- β-gallium oxide (space group C2/m, no. 12), Ca(Ga)–N(O) center, charge +3, spin 1/2, on the O site with 3 Ga at a mean 1.91 Å and the Ga site with 6 O at a mean 2.00 Å, about C1 symmetry, nucleus: O with 1 N at 1.36 Å and 2 Ga at 2.02 to 2.15 Å, 1.36 Å from the atom with the most spin: PBEsol on HSE06 geometries ¹⁷O isotropic hyperfine coupling constant -11.1 MHz, axial component of the ¹⁷O hyperfine tensor, (A∥ − A_iso)/2 -22.4 MHz, Voronoi spin population of the atom 0.128 electrons
- HfZrO4 (space group Pc), Al on Hf's site next to Ti on Hf's site, polar orthorhombic phase, Hf and Zr in alternate (001) planes, charge 0, spin 1/2, about C1 symmetry, nucleus: O with 1 Al at 1.87 Å, 1 Zr at 2.25 Å and 1 Ti at 2.71 Å, with the most spin: DFT-HSE06 (remark: a lower, rearranged state exists) ¹⁷O isotropic hyperfine coupling constant -48.2 MHz, axial component of the ¹⁷O hyperfine tensor, (A∥ − A_iso)/2 -114 MHz, e²qQ/h for ¹⁷O -12.0 MHz, electric field gradient asymmetry parameter 0.45, Voronoi spin population of the atom 0.736 electrons, PAW-sphere s spin population of the atom 0.011 electrons